DFT results

formula & space group & functional & result \\
\hline
Sr₂SiO₃Cl₂ & I4/m, tetragonal & r²SCAN & volume 18.7 Å³ per atom \\
ZrCrRuAl intermetallic & F4̄3m, cubic & r²SCAN & volume 15.7 Å³ per atom \\
Ca₃La₂Ir₂ intermetallic & C2/m, monoclinic & r²SCAN & states at the Fermi level 0.40 per eV per atom \\
C9H20O4S2 & P-1 & r²SCAN+rVV10 & nearest neighbours (C–H) 1.09 Å; nearest neighbours (O–S) 1.45 Å \\
scandium magnesium chromium carbide (Sc₂MgCrC) & P4/mmm, tetragonal & r²SCAN & mean Bader charge (Sc) 1.38 e; mean Bader charge (Cr) -0.62 e; mean Bader charge (C) -2.19 e \\
BaNb2V2O11 & R-3m & r²SCAN shifted to the HSE06 gap & refractive index at 589 nm (across c) 2.16; refractive index at 589 nm (along c) 2.15 \\
NbRu & P4/mmm & r²SCAN & shear modulus 58.3 GPa; Young's modulus 162 GPa; Poisson ratio 0.39; density 10.2 g/cm³; hydrostatic bulk modulus 249 GPa; universal anisotropy index 0.13 \\
KTl2NpBr8 & C2/m & r²SCAN+rVV10 & energy of formation -1.28 eV per atom \\
Rb2OsCl6 & I4/mmm & r²SCAN+rVV10 & mean Bader basin volume (Rb) 26.3 Å³; mean Bader basin volume (Os) 13.6 Å³; mean Bader basin volume (Cl) 28.5 Å³ \\
C₁₆H₃₈Br₂N₂O₂ & P1̄, triclinic & r²SCAN+rVV10 & volume 8.2 Å³ per atom \\
yttrium chromium sulfide (YCr₂S₄) & Imma, orthorhombic & r²SCAN & energy of formation -1.44 eV per atom \\
ZrCoPtZn intermetallic & F4̄3m, cubic & r²SCAN & states at the Fermi level per eV per atom of its element (Zr 4d) 0.51; states at the Fermi level per eV per atom of its element (Co 3d) 0.22; states at the Fermi level per eV per atom of its element (Pt 5d) 0.15; states at the Fermi level per eV per atom of its element (Zn 3d) 0.008 \\